Calculated properties

amorphous In-Zn oxide (In:Zn = 1:3), O atom (bonded to 3 In and 1 Zn; 3.56 Å from the defect) at an O vacancy holding two H (charge +2; as one H on metal and a hydroxyl; the missing O was bonded to 1 In and 3 Zn; nearest metals Zn at 1.9 Å, Zn at 1.9 Å, In at 2.4 Å, Zn at 2.5 Å and Zn at 3.0 Å) by r2SCAN (remark: such values missed their lab check; a learned potential made the glass) => quadrupole coupling C_Q of ¹⁷O -0.99 MHz, field-gradient asymmetry η 0.65
amorphous multicomponent oxide with In, Ga and Zn cations in a mole ratio of 1:2:1, O atom (bonded to 3 Ga and 1 Zn; 2.93 Å from the defect) at an O vacancy (charge 0; the missing O was bonded to 1 In and 2 Ga; nearest metals Ga at 1.4 Å, In at 1.7 Å, Ga at 2.9 Å, Zn at 3.3 Å and Ga at 3.4 Å) by LAK on r²SCAN geometries (remark: such values missed their lab check; a learned potential made the glass) => quadrupole coupling C_Q of ¹⁷O 2.79 MHz
low-density amorphous structure of InGaZnO4 at 4.75 grams per cubic centimetre, O atom (bonded to 4 In; 2.49 Å from the defect) at an O vacancy holding two H (charge 0; as two H on metals; the missing O was bonded to 2 In and 1 Ga; nearest metals Ga at 1.9 Å, In at 2.3 Å, In at 2.3 Å, In at 3.5 Å and Zn at 4.0 Å) by LAK on r²SCAN geometries (remark: such values missed their lab check; a learned potential made the glass; the sign means little, as η is near 1) => quadrupole coupling C_Q of ¹⁷O -1.56 MHz
amorphous multicomponent oxide with In, Ga and Zn cations in a mole ratio of 2:1:1, O atom (bonded to 1 In, 1 Ga and 2 Zn; 2.95 Å from the defect) at an O vacancy holding one H (charge -1; as H on metal; the missing O was bonded to 1 Ga and 2 Zn; nearest metals Zn at 1.6 Å, Ga at 1.6 Å, Zn at 2.2 Å, Zn at 2.6 Å and In at 3.3 Å) by r2SCAN (remark: such values missed their lab check; a learned potential made the glass; the structure isn't a minimum in HSE06; it may ionize in a larger cell; metals trap two of the electrons, and in HSE06 such forms are almost never as stable as charge +1) => quadrupole coupling C_Q of ¹⁷O 2.64 MHz, field-gradient asymmetry η 0.62
amorphous multicomponent oxide with In, Ga and Zn cations in a mole ratio of 1:3:2, O atom (bonded to 2 Ga and 2 Zn; 3.55 Å from the defect) at an O vacancy holding one H (charge -1; as H on metal; the missing O was bonded to 2 In and 1 Ga; nearest metals Ga at 1.8 Å, In at 1.8 Å, In at 2.0 Å, Ga at 3.2 Å and Ga at 3.2 Å) by HSE06 on r²SCAN geometries (remark: such values missed their lab check; a learned potential made the glass; it may ionize in a larger cell; metals trap two of the electrons, and in HSE06 such forms are almost never as stable as charge +1) => quadrupole coupling C_Q of ¹⁷O -2.25 MHz
amorphous In-Ga oxide (In:Ga = 3:1), O atom (bonded to 4 In; 3.38 Å from the defect) at an O vacancy holding two H (charge +2; as one H on metal and a hydroxyl; the missing O was bonded to 2 In and 2 Ga; nearest metals Ga at 2.0 Å, In at 2.2 Å, Ga at 2.2 Å, In at 2.7 Å and Ga at 3.4 Å) by r2SCAN (remark: such values missed their lab check; a learned potential made the glass) => quadrupole coupling C_Q of ¹⁷O -1.67 MHz, field-gradient asymmetry η 0.20
amorphous ternary oxide containing indium and zinc in a mole ratio of 1 to 2, O atom (bonded to 2 In and 2 Zn; 3.01 Å from the defect) at an O vacancy (charge +2; the missing O was bonded to 3 In and 2 Zn; nearest metals Zn at 2.2 Å, In at 2.4 Å, In at 2.4 Å, Zn at 2.4 Å and In at 2.6 Å) by LAK on r²SCAN geometries (remark: such values missed their lab check; a learned potential made the glass) => quadrupole coupling C_Q of ¹⁷O 1.38 MHz
amorphous multicomponent oxide with In, Ga and Zn cations in a mole ratio of 4:1:1, O atom (bonded to 1 In, 1 Ga and 2 Zn; 3.36 Å from the defect) at an O vacancy (charge +2; the missing O was bonded to 3 In and 1 Zn; nearest metals In at 2.4 Å, In at 2.4 Å, In at 2.5 Å, Zn at 2.5 Å and Zn at 3.2 Å) by LAK on r²SCAN geometries (remark: such values missed their lab check; a learned potential made the glass) => quadrupole coupling C_Q of ¹⁷O 2.01 MHz
amorphous Ga-Zn oxide (Ga:Zn = 1:2), O atom (bonded to 1 Ga and 3 Zn; to 4 Zn without the defect; 2.38 Å from the defect) at an O vacancy (charge 0; the missing O was bonded to 2 Ga and 1 Zn; nearest metals Ga at 1.6 Å, Ga at 1.6 Å, Zn at 2.9 Å, Zn at 3.4 Å and Zn at 3.4 Å) by LAK on r²SCAN geometries (remark: such values missed their lab check; a learned potential made the glass; includes a lasting rearrangement of the glass; the sign means little, as η is near 1) => quadrupole coupling C_Q of ¹⁷O 2.01 MHz
amorphous In-Ga-Zn oxide (In:Ga:Zn = 1:4:1), O atom (of a hydroxyl; neighbours Ga at 1.92 Å (which has 5 O), Ga at 2.02 Å (4 O); H at 0.969 Å; 0.97 Å from the defect) at interstitial H (charge -1; as a hydroxyl; nearest metals Ga at 2.4 Å, Ga at 2.5 Å, Ga at 2.9 Å, In at 3.1 Å and Ga at 3.3 Å) by HSE06 on r²SCAN geometries (remark: such values missed their lab check; a learned potential made the glass; metals trap two of the electrons, and in HSE06 such forms are almost never as stable as charge +1) => quadrupole coupling C_Q of ¹⁷O -6.85 MHz, field-gradient asymmetry η 0.84
amorphous multicomponent oxide with In, Ga and Zn cations in a mole ratio of 2:1:3, O atom (of a hydroxyl; neighbours Zn at 2.07 Å (which has 5 O), In at 2.23 Å (6 O), In at 2.30 Å (6 O); H at 0.986 Å; 0.99 Å from the defect) at interstitial H (charge +1; as a hydroxyl; nearest metals In at 2.3 Å, Zn at 2.5 Å, In at 2.6 Å, Zn at 3.0 Å and In at 3.1 Å) by HSE06 on r²SCAN geometries (remark: such values missed their lab check; a learned potential made the glass) => quadrupole coupling C_Q of ¹⁷O -4.66 MHz, field-gradient asymmetry η 0.40
amorphous multicomponent oxide with In, Ga and Zn cations in a mole ratio of 10:1:1, O atom (neighbours In at 2.06 Å (which has 4 O), In at 2.20 Å (6 O), In at 2.20 Å (6 O), In at 2.42 Å (5 O); 2.83 Å from the defect) at an O vacancy (charge 0; the missing O was bonded to 2 In and 1 Ga; nearest metals Ga at 1.8 Å, In at 2.1 Å, In at 2.6 Å, In at 3.1 Å and In at 3.2 Å) by r2SCAN (remark: such values missed their lab check; a learned potential made the glass; it may ionize in a larger cell) => quadrupole coupling C_Q of ¹⁷O -2.54 MHz, field-gradient asymmetry η 0.28
amorphous multicomponent oxide with In, Ga and Zn cations in a mole ratio of 5:1:3, O atom (bonded to 2 In, 1 Ga and 1 Zn at 1.93 to 2.18 Å), non-defective cell, melt-quench realization 2 by LAK on r²SCAN geometries (remark: such values missed their lab check; a learned potential made the glass) => quadrupole coupling C_Q of ¹⁷O -2.65 MHz
amorphous multicomponent oxide with In, Ga and Zn cations in a mole ratio of 4:2:3, O atom (bonded to 2 In, 1 Ga and 1 Zn; 3.90 Å from the defect) at an O vacancy holding one H (charge -1; as H on metal; the missing O was bonded to 2 In and 1 Ga; nearest metals In at 1.9 Å, In at 2.1 Å, Ga at 2.9 Å, In at 3.1 Å and Ga at 3.2 Å) by r2SCAN (remark: such values missed their lab check; a learned potential made the glass; it may ionize in a larger cell; metals trap two of the electrons, and in HSE06 such forms are almost never as stable as charge +1; includes a lasting rearrangement of the glass) => quadrupole coupling C_Q of ¹⁷O 2.39 MHz, field-gradient asymmetry η 0.29
amorphous ternary oxide containing indium and zinc in a mole ratio of 1 to 5, O atom (of a hydroxyl; neighbours Zn at 2.00 Å (which has 5 O), Zn at 2.00 Å (4 O), Zn at 2.02 Å (4 O); H at 1.022 Å; 1.02 Å from the defect) at interstitial H (charge +1; as a hydroxyl; nearest metals Zn at 2.4 Å, Zn at 2.4 Å, Zn at 2.4 Å, Zn at 2.5 Å and Zn at 2.5 Å) by r2SCAN (remark: such values missed their lab check; a learned potential made the glass) => quadrupole coupling C_Q of ¹⁷O -3.23 MHz, field-gradient asymmetry η 0.55
amorphous ternary oxide containing indium and gallium in a mole ratio of 1 to 5, O atom (bonded to 3 Ga; 3.98 Å from the defect) at interstitial H (charge -1; as H on metal; nearest metals Ga at 1.7 Å, Ga at 1.8 Å, Ga at 2.3 Å, Ga at 2.8 Å and In at 3.3 Å) by HSE06 on r²SCAN geometries (remark: such values missed their lab check; a learned potential made the glass; usually not the lowest form at this charge) => quadrupole coupling C_Q of ¹⁷O 5.63 MHz
amorphous ternary oxide containing indium and gallium in a mole ratio of 1 to 1, O atom (bonded to 4 In; 2.80 Å from the defect) at an O vacancy holding two H (charge 0; as two H on metals; the missing O was bonded to 2 In and 1 Ga; nearest metals Ga at 1.9 Å, In at 2.1 Å, In at 2.2 Å, Ga at 3.6 Å and In at 3.7 Å) by LAK on r²SCAN geometries (remark: such values missed their lab check; a learned potential made the glass) => quadrupole coupling C_Q of ¹⁷O -3.19 MHz
amorphous multicomponent oxide with In, Ga and Zn cations in a mole ratio of 1:1:2, O atom (bonded to 2 In and 2 Zn; 2.63 Å from the defect) at an O vacancy (charge 0; the missing O was bonded to 2 Ga and 1 Zn; nearest metals Ga at 1.4 Å, Ga at 1.4 Å, Zn at 2.1 Å, In at 3.1 Å and Zn at 3.2 Å) by r2SCAN (remark: such values missed their lab check; a learned potential made the glass) => quadrupole coupling C_Q of ¹⁷O 1.96 MHz, field-gradient asymmetry η 0.58
amorphous ternary oxide containing gallium and zinc in a mole ratio of 5 to 1, O atom (bonded to 3 Ga and 1 Zn; 2.59 Å from the defect) at an O vacancy holding one H (charge -1; as H on metal; the missing O was bonded to 3 Ga; nearest metals Ga at 1.5 Å, Ga at 1.7 Å, Ga at 2.1 Å, Ga at 3.2 Å and Ga at 3.4 Å) by HSE06 on r²SCAN geometries (remark: such values missed their lab check; a learned potential made the glass; metals trap two of the electrons, and in HSE06 such forms are almost never as stable as charge +1) => quadrupole coupling C_Q of ¹⁷O 1.41 MHz
amorphous multicomponent oxide with In, Ga and Zn cations in a mole ratio of 3:1:2, O atom (bonded to 2 In and 1 Ga at 1.82 to 2.18 Å), non-defective cell, melt-quench realization 5 by r²SCAN with semicore states (remark: such values missed their lab check; a learned potential made the glass) => quadrupole coupling C_Q of ¹⁷O 5.20 MHz
amorphous multicomponent oxide with In, Ga and Zn cations in a mole ratio of 2:3:1, O atom (bonded to 3 In and 1 Zn; 2.81 Å from the defect) at an O vacancy holding two H (charge 0; as two H on metals; the missing O was bonded to 2 In, 1 Ga and 1 Zn; nearest metals In at 1.8 Å, Ga at 2.1 Å, Zn at 2.4 Å, In at 2.4 Å and In at 3.4 Å) by HSE06 on r²SCAN geometries (remark: such values missed their lab check; a learned potential made the glass; the sign means little, as η is near 1) => quadrupole coupling C_Q of ¹⁷O -3.20 MHz
amorphous multicomponent oxide with In, Ga and Zn cations in a mole ratio of 2:1:2, O atom (bonded to 2 In, 1 Ga and 1 Zn; 3.77 Å from the defect) at an O vacancy (charge 0; the missing O was bonded to 1 In and 2 Ga; nearest metals Ga at 1.2 Å, In at 1.9 Å, Ga at 2.1 Å, Ga at 3.3 Å and Zn at 3.4 Å) by HSE06 on r²SCAN geometries (remark: such values missed their lab check; a learned potential made the glass; it may ionize in a larger cell) => quadrupole coupling C_Q of ¹⁷O 3.64 MHz
amorphous In-Ga oxide (In:Ga = 2:1), O atom (bonded to 3 In and 1 Ga; 2.16 Å from the defect) at interstitial H (charge -1; as H on metal; nearest metals In at 1.8 Å, In at 2.2 Å, Ga at 2.3 Å, In at 2.6 Å and Ga at 3.5 Å) by LAK on r²SCAN geometries (remark: such values missed their lab check; a learned potential made the glass; usually not the lowest form at this charge) => quadrupole coupling C_Q of ¹⁷O -2.25 MHz